Simulation summary

When AuCuRb₂O₄ (space group #38) is calculated with r²SCAN, the ΔH_mix relative to RbCuO₂ (Cmcm) and RbAuO₂ (Cmcm) is 11.84 meV/atom.